Calculated properties

We ran r²SCAN+rVV10 on the reaction Si-N + H2O → Si-OH + H-N of one molecule with one Si-N bond in Si52N56H16 model of Si-rich a-SiN:H with 13% hydrogen content (at one 1.71 Å bond picked as typical, with the attacked Si bonded to 4 N, and the leaving N to 3 Si at angles of 105° and 117° to the bond, before the molecule comes) (remark: the glass is a bond-switching model) and found that its net atomic charge on the attacked Si (Bader) is 3.08 e and its AIM charge on the departing nitrogen atom is -2.31 e.